{"formula": "ZnAlCrS4", "sg": "Imma", "xc": "r2SCAN and PBEsol+U", "highest polar longitudinal frequency [cm-1]": 435}
{"formula": "YAgOTe", "sg": "P4/nmm", "xc": "r²SCAN", "strongest infrared line [cm-1]": 332, "strongest infrared line's intensity [km/mol]": 1544, "total infrared intensity [km/mol]": 2924, "highest polar longitudinal frequency [cm-1]": 532}
{"formula": "monoclinic indium niobate", "xc": "r²SCAN", "rms displacement at 298 K (In, a) [Å]": 0.066, "rms displacement at 298 K (In, b) [Å]": 0.070, "rms displacement at 298 K (In, c) [Å]": 0.066, "rms displacement at 298 K (Nb, a) [Å]": 0.064, "rms displacement at 298 K (Nb, b) [Å]": 0.062, "rms displacement at 298 K (Nb, c) [Å]": 0.060}
{"formula": "CsCa(CO3)F", "sg": "P-62m", "xc": "r²SCAN", "remark": "signs depend on the cell's orientation", "second-harmonic coefficient (d11) [pm/V]": 1.36}
{"formula": "FeCoAl12", "sg": "Amm2", "xc": "r²SCAN", "resistivity at 300 K (a) [μΩ cm]": 28, "resistivity at 300 K (b) [μΩ cm]": 51, "resistivity at 300 K (c) [μΩ cm]": 32}
{"formula": "PtSiSb", "sg": "Pbca", "case": "at 600 K", "xc": "r²SCAN", "cubic forces at classical thermal displacements percent of harmonic": 21, "four phonon percent of heat carrying phonons scattering": 6, "tunnelling percent of conductivity": 2}
{"formula": "51R-SiC", "sg": "R3m", "xc": "HSE", "electronic permittivity": 6.44, "refractive index": 2.54, "birefringence": 0.050, "reflectance below the gap": 0.189, "electronic polarisability [Å³ per formula unit]": 3.18, "experiment": "SiC (phase not stated): electronic permittivity 6.7 (table mostly at 300 K); SiC (wurtzite, P63mc): refractive index 2.654; SiC (α (4H or 6H)): size of the birefringence 0.043 (single crystal, at 589 nm)"}
{"formula": "SrGeSeO6", "sg": "P312", "case": "at 300 K", "xc": "r²SCAN", "median free path (heat carriers) [nm]": 33, "median speed (heat carriers) [km/s]": 3.5, "median lifetime (heat carriers) [ps]": 11}